DFT-PBE predicts that NbHf<sub>2</sub>TiO<sub>8</sub> (C2/m) has a ⟨d<sub>NN</sub>⟩ (Hf site, 6-fold coordination) of 2.093 Å.
DFT-PBE predicts that HfSn<sub>2</sub>Mg<sub>2</sub>O<sub>8</sub> (C2/m) has a ⟨d<sub>NN</sub>⟩ (Hf site, 6-fold coordination) of 2.113 Å.
DFT-PBEsol predicts that HfZrO<sub>4</sub> (P2<sub>1</sub>/c) has a ⟨d<sub>NN</sub>⟩ (Hf site, 6-fold coordination) of 2.085 Å.
DFT-r2SCAN predicts that HfSiO<sub>4</sub> (P2<sub>1</sub>/c) has a ⟨d<sub>NN</sub>⟩ (Hf site, 6-fold coordination) of 2.061 Å.
DFT-r2SCAN gives WHf3O8 (P2/m) a ⟨d<sub>NN</sub>⟩ (Hf site, 6-fold coordination) of 2.074 Å.
rev-vdW-DF2 gives HfNbSe<sub>2</sub>Te<sub>2</sub> (P2/m) a ⟨d<sub>NN</sub>⟩ (Hf site, 6-fold coordination) of 2.793 Å.
DFT-PBEsol gives HfGe<sub>2</sub>SiO<sub>8</sub> (C2/m) a ⟨d<sub>NN</sub>⟩ (Hf site, 6-fold coordination) of 2.047 Å.
PBE+D3(BJ) gives Hf<sub>5</sub>S<sub>3</sub>Se<sub>7</sub> (Cm) a ⟨d<sub>NN</sub>⟩ (Hf site, 6-fold coordination) of 2.632 Å.
DFT-PBE gives HfSe2O6 (P21/c) a ⟨d<sub>NN</sub>⟩ (Hf site, 6-fold coordination) of 2.086 Å.
PBE+D3(BJ) predicts that PtHfS<sub>2</sub>Se<sub>2</sub> (P2/m) has a ⟨d<sub>NN</sub>⟩ (Hf site, 6-fold coordination) of 2.580 Å.
r2SCAN+D3(BJ) predicts that HfWS<sub>2</sub>Se<sub>2</sub> (Pm) has a ⟨d<sub>NN</sub>⟩ (Hf site, 6-fold coordination) of 2.587 Å.
DFT-r2SCAN gives Hf<sub>2</sub>TaN<sub>3</sub> (Cm) a ⟨d<sub>NN</sub>⟩ (Hf site, 6-fold coordination) of 2.274 Å.
PBE+D3(BJ) predicts that Hf<sub>2</sub>VS<sub>2</sub>Se<sub>4</sub> (C2/m) (remark: doubtful) has a ⟨d<sub>NN</sub>⟩ (Hf site, 6-fold coordination) of 2.621 Å.
DFT-PBE gives SnHfO4 (P21/c) a ⟨d<sub>NN</sub>⟩ (Hf site, 6-fold coordination) of 2.096 Å.
DFT-r2SCAN gives Hf<sub>2</sub>PbBaO<sub>6</sub> (Cm) a ⟨d<sub>NN</sub>⟩ (Hf site, 6-fold coordination) of 2.087 Å.
DFT-PBEsol predicts that Ti<sub>2</sub>HfPb<sub>3</sub>O<sub>9</sub> (Pm) has a ⟨d<sub>NN</sub>⟩ (Hf site, 6-fold coordination) of 2.070 Å.
DFT-PBEsol predicts that HfCrCN (Cm) has a ⟨d<sub>NN</sub>⟩ (Hf site, 6-fold coordination) of 2.218 Å.
DFT-PBEsol gives HfGeSi2O8 (Pm) a ⟨d<sub>NN</sub>⟩ (Hf site, 6-fold coordination) of 2.034 Å.
PBE+D3(BJ) gives Hf<sub>2</sub>S<sub>3</sub>Se (Cm) a ⟨d<sub>NN</sub>⟩ (Hf site, 6-fold coordination) of 2.594 Å.
DFT-PBE gives HfCa<sub>2</sub>TeO<sub>6</sub> (C2/m) a ⟨d<sub>NN</sub>⟩ (Hf site, 6-fold coordination) of 2.090 Å.
DFT-PBE gives Hf<sub>3</sub>SnO<sub>8</sub> (C2/m) a ⟨d<sub>NN</sub>⟩ (Hf site, 6-fold coordination) of 2.096 Å.
DFT-PBEsol gives Hf6CN5 (C2/m) a ⟨d<sub>NN</sub>⟩ (Hf site, 6-fold coordination) of 2.256 Å.
rev-vdW-DF2 gives HfTaSe<sub>4</sub> (P2/m) a ⟨d<sub>NN</sub>⟩ (Hf site, 6-fold coordination) of 2.660 Å.
DFT-PBEsol gives Hf<sub>4</sub>S<sub>5</sub>Se<sub>2</sub>Te (Cm) a ⟨d<sub>NN</sub>⟩ (Hf site, 6-fold coordination) of 2.603 Å.